H_i in a-SnO2 | HSE06 (relaxed in HSE06) + transition-state theory with r2SCAN prefactors (remark: a learned potential made the glass; the activation energy is too high, to judge by measurements on In-Ga-Zn oxides) | sample-to-sample spread (σ) of the diffusion activation energy E_a, q = +1, over 100–400 °C 0.19 eV